Computed values

| crystal | symmetry | system | functional | remark | result |
|---|---|---|---|---|---|
| tetragonal TiSiO4 | #119 | - | GGA-PBEsol | doubtful | harmonic average of the effective mass of holes over crystal directions 4.008 m_0 |
| CdZnSSe | P3m1 | - | GGA-PBE | - | harmonic average of the effective mass of holes over crystal directions 0.264 m_0 |
| rhombohedral ScBO3 | #167 | keeping the LuBO3 lattice | GGA-PBEsol | - | harmonic average of the effective mass of holes over crystal directions 1.751 m_0 |
| stishovite (SiO2) | #136 | P = 4 GPa | r²SCAN | - | harmonic average of the effective mass of holes over crystal directions 1.221 m_0 |
| zincblende AlAs | - | +1% strain applied along the [001] axis | PBE+D3(BJ) | - | harmonic average of the effective mass of holes over crystal directions 0.237 m_0; energy difference ΔE with respect to the unstrained lattice 0.535 meV per atom; tension-positive uniaxial stress 0.759 GPa |
| BeTe | F-43m | +1% uniaxial strain along [111], other dimensions held | PBE+SOC | - | harmonic average of the effective mass of holes over crystal directions 0.261 m_0 |
| tetragonal LiKTe | #129 | P = 2 GPa | rev-vdW-DF2 | doubtful | harmonic average of the effective mass of holes over crystal directions 0.604 m_0 |
| Ca2ZnN2 | I4/mmm | +0.8% biaxial strain in the (001) plane | GLLB-SC | - | harmonic average of the effective mass of holes over crystal directions 0.957 m_0 |
| hexagonal Li3Sb | #194 | - | GGA-PBEsol | - | harmonic average of the effective mass of holes over crystal directions 0.439 m_0; G_VRH 25.06 GPa; Hill-averaged Young's modulus 58.75 GPa; second-order elastic constant C11 76.97 GPa; second-order elastic constant C12 16.13 GPa |
| rorisite (CaFCl) | #129 | ε_biax = +3% in the (001) plane | WC | doubtful | harmonic average of the effective mass of holes over crystal directions 1.577 m_0 |
| tetragonal LiBGeSe4 | #82 | - | GGA-PBEsol | doubtful | harmonic average of the effective mass of holes over crystal directions 0.695 m_0 |
| rocksalt SrO | - | ε_biax = +0.75% in the (001) plane | LDA | - | harmonic average of the effective mass of holes over crystal directions 0.788 m_0; energy difference ΔE with respect to the unstrained lattice 1.193 meV per atom; average of the two in-plane principal stresses (tension taken as positive) 1.695 GPa |